Calculated properties

A Br_i center in orthorhombic Cd3TeS2 [Fdd2] was studied in the study of a defect in DD-RSH-CAM (with r2SCAN+rVV10's lattice and size correction), where its donor ionisation energy E_C − E_D calculated with DD-RSH-CAM equals 0.47 eV, its defect acceptor ionization energy E_A − E_V from DD-RSH-CAM equals 1.63 eV and its min(E_T − E_V, E_C − E_T) for the deepest defect level in DD-RSH-CAM equals 0.47 eV.